With r2SCAN+rVV10, we obtain for one triplet O2 molecule in amorphous Y2O3 (at one cell's bottleneck, centred 1.6 Å from the nearest atom of the undisturbed glass, closest contact O to O 2.18 Å) (remark: not checked against measurements; a learned potential made the glass; bonds of the glass change; the search can miss sites where the gas takes an electron or reacts; for the intact gas, which may also react with the glass; the gas reacts beyond the saddle; counted from a lower form of the glass; the gas is partly an ion, which semilocal DFT favours; some of the gas's spin passes to the glass; one of the path's saddles is unconfirmed, so the barrier may be too low; a lower path may be missing) an energy barrier for permeation from the gas phase to the highest saddle point on the most favourable path through the glass of 2.50 eV, a diffusion barrier (highest point on the lowest-barrier path through the glass, relative to the lowest-energy site) of 2.09 eV and a zero-point vibrational energy correction to the permeation barrier height of 0.06 eV.
With HSE, we obtain for an Os_Mg center in B1 MgO (charge +2, spin 1, about D4h symmetry, nucleus: O with 1 Os at 1.98 Å and 5 Mg at 2.17 to 2.30 Å, 1.98 Å from the atom with the most spin, mean of 2 alike) an isotropic hyperfine interaction with the oxygen-17 nucleus of -4.82 MHz, a ¹⁷O anisotropic HFCC A_aniso (A∥ = A_iso + 2A_aniso) of 6.34 MHz, an eQV_zz/h at the ¹⁷O nucleus of -3.42 MHz, a nuclear quadrupole coupling asymmetry η of 0.00, a net spin within the atom's Voronoi cell of 0.146 electrons and a spin-up minus spin-down s occupation in the atom's PAW sphere of 0.002 electrons.